DFT results

When a single Ni adatom on Ni(111) at +3% biaxial strain is calculated with RPBE, the adatom–Ni bond length (shortest) at the most stable site is 2.32 Å, the height h at the preferred adsorption site, above the top atom of the clean surface is 1.75 Å, the Bader charge in the most favourable adsorption site is 0.04 e, the absolute Hirshfeld spin moment of the adatom at its most stable site is 0.93 μ_B and the energy in the hcp hollow less that in the fcc hollow is -0.009 eV.